Simulation summary

We ran vdW-DF3-opt2 on Zr₆Ru₅Pd (Immm) (remark: doubtful: it includes the strain energy of another functional's geometry) and found that its energy of formation is -0.6 eV/atom.

We ran HSE06 hybrid DFT on a (110)-oriented Mg₂RhAu surface (Fm3̄m) (4.5 Å thick film) (remark: doubtful: it includes the strain energy of another functional's geometry) and found that its surface energy is 1.1 J/m2.

We ran r2SCAN+D3(BJ) on Cuᵢ× in CdHg₂S₃ (C2) (24-atom supercell) and found that its largest shift of a host atom is 0.550 Å.

When HfNiAl (P6̄2m) is calculated with r2SCAN meta-GGA, the density of states within about 0.4 eV of the Fermi level is 0.418 states/eV per atom.

We ran LAK on Sc₃RhNi₂Si₃ (Amm2) (remark: doubtful: it includes the strain energy of another functional's geometry) and found that its energy of formation is -0.9 eV/atom.

When a (010)-oriented CaPtAl surface (Pbcm) (11.3 Å thick film) is calculated with rev-vdW-DF2 (remark: doubtful), the density of states within about 0.2 eV of the Fermi level is 0.446 states/eV per atom.

We ran r2SCAN+SOC on V_Se× in BaAg₂InSe₄ (I4̄2m) (32 atoms per supercell, pure elements as reference) (remark: doubtful: it includes the strain energy of another functional's geometry) and found that its defect formation energy is 1.1 eV.

We ran N12 on Ba₆ScPbO₂ (Fm3̄m) and found that its shear modulus (Hill average) is 17.19 GPa, its Young's modulus (Hill average) is 43.36 GPa, its highest zone-centre vibration of the computed cell is 242.2 cm⁻¹, its energy of mixing from Ba3ScO and Ba3PbO in the Pm-3m structure is 43.16 meV/atom, its Poisson's ratio (Hill average) is 0.261 and its longitudinal speed of sound in a polycrystal is 3.091 km/s.

When Y_Sc× in YScB₄ (P6/mmm) (24-atom supercell) is calculated with r2SCAN+rVV10, the density of states within about 0.4 eV of the Fermi level is 0.286 states/eV per atom.

When a (010)-oriented KCaBrI₂ surface (P2₁/m) (6.9 Å thick film) is calculated with r2SCAN meta-GGA, the surface energy is 0.2 J/m2.

We ran r2SCAN meta-GGA on Pb_Sn in Ni₂AuSn (I4/mmm) (1/8 substitution) and found that its density of states within about 0.4 eV of the Fermi level is 0.549 states/eV per atom.

We ran r2SCAN meta-GGA on Fe_Ni× (site 3 of 3) in FePd₂Ni₅ (Pbam) (32-atom supercell) and found that its density of states within about 0.4 eV of the Fermi level is 0.858 states/eV per atom, its spin polarisation near the Fermi level is -68.07 %, its net spin moment of the cell is 33.42 μB and its largest spin moment on one atom is 3.311 μB.